freestanding (111)-oriented ZrO$_2$ thin film 2 cation layers thick, cut from the ferroelectric orthorhombic Pca2_1 phase, polar axis along c, 4 H$_2$O adsorbed on each surface and 1 H⁺ transferred from the positive to the negative surface per 46 Å² cell
functional: r²SCAN+rVV10
remark: not checked against measurements
change from the bulk in the spacing between cation layers 1 and 2 (counted from the polarization's positive face): -0.1 %

free-standing (011) slab of antipolar orthorhombic (Pbca) HfO$_2$ with 7 cation layers, clean slab, indexed to a 10.0 × 5.2 × 5.0 Å bulk cell
functional: r²SCAN+rVV10
remark: this method missed its lab check
change from the bulk in the spacing between cation layers 1 and 2 (counted from the surface, mean of both faces): -10.6 %
change from the bulk in the spacing between cation layers 2 and 3 (counted from the surface, mean of both faces): 3.4 %
change from the bulk in the spacing between cation layers 3 and 4 (counted from the surface, mean of both faces): 0.0 %

a free-standing (100) film of 8 cation layers cut from tetragonal (P42/nmc) Hf0.5Zr0.5O2, indexed on a 3.6 × 3.6 × 5.2 Å cell, Hf and Zr in alternate planes, 2×1 cell, bare
functional: r²SCAN+rVV10
remark: this method missed its lab check; it may have no barrier to the lower form; only metastable
change from the bulk in the spacing between cation layers 1 and 2 (counted from the face with the higher vacuum level): -10.0 %
change from the bulk in the spacing between cation layers 2 and 3 (counted from the face with the higher vacuum level): 7.9 %
change from the bulk in the spacing between cation layers 3 and 4 (counted from the face with the higher vacuum level): -1.1 %
change from the bulk in the spacing between cation layers 4 and 5 (counted from the face with the higher vacuum level): 3.1 %
change from the bulk in the spacing between cation layers 5 and 6 (counted from the face with the higher vacuum level): -1.6 %
change from the bulk in the spacing between cation layers 6 and 7 (counted from the face with the higher vacuum level): 8.2 %